First-principles data

## Ga3BP4 (P-4m2), +1.5% (001) biaxial strain
GFN1-xTB (tight binding) results
remark: without LO-TO splitting
top zone-centre optical mode: 568 1/cm